Within GGA-PBEsol, the (112̄0) face of In₄Ag₂RhBa [No. 166] (film thickness 11.5 Å) is found to have an E_vac − E_F of 3.79 eV.

The (110) face of ZnZrHfMg [No. 99] (film thickness 8.7 Å) was studied in r²SCAN, where its E_vac − E_F equals 3.73 eV.

Within GGA-PBEsol, Sc substituting for W in a sheet of WSe2 (8.33% Sc) is found to have an E_vac − E_F of 5.13 eV.

Within HSEsol, a sheet of TaSn₂TiS₈ [No. 10] (3L) (remark: doubtful) is found to have an E_vac − E_F of 5.80 eV.

The (0001) face of Pt₆ScMg₈ [No. 148] (film thickness 10.8 Å) was studied in GGA-PBEsol, where its E_vac − E_F equals 3.34 eV.

Within HSE, the (100) face of MnSn₂Te₄ [No. 12] (film thickness 6.8 Å) (remark: doubtful) is found to have an E_vac − E_F of 4.37 eV.

Within DFT-LDA, the (100) face of InZrSc [No. 107] (film thickness 4.9 Å) is found to have an E_vac − E_F of 2.99 eV.

Within HSE, a (110) film of AuPdLaCa (film thickness ~10 Å) is found to have an E_vac − E_F of 2.68 eV.

Within HSE03, the (010) face of Sn₄NiPd [No. 14] (film thickness 10.4 Å) (remark: doubtful: the cells may differ in a second way, such as a distortion that only some of them made, so their differences needn't come from the stated change) is found to have an E_vac − E_F of 4.31 eV.

The (100) surface of NbSiSb [P4/nmm] (7.3 Å film) was studied in r²SCAN, where its E_vac − E_F equals 4.34 eV.

The (001) face of Au₈Pt [No. 139] (film thickness 8.1 Å) was studied in EV93, where its E_vac − E_F equals 4.40 eV.

The (110) face of NiHf₂C [No. 63] (film thickness 9.8 Å) was studied in HISS, where its E_vac − E_F equals 3.28 eV.

The (110) face of Zn₂Hf₃ [No. 123] (film thickness 9.1 Å) was studied in HSE, where its E_vac − E_F equals 4.28 eV.

Within rev-vdW-DF2, the (110) face of Bi₄Rh [No. 125] (film thickness 19.9 Å) is found to have an E_vac − E_F of 4.14 eV.

Within GGA-PBEsol, the (101) face of Ir₃Si [No. 140] (film thickness 8.7 Å) is found to have an E_vac − E_F of 5.20 eV.

The (001) surface of SrNbO3 [Pnma] (5.7 Å film) was studied in GGA-PBEsol, where its E_vac − E_F equals 2.63 eV.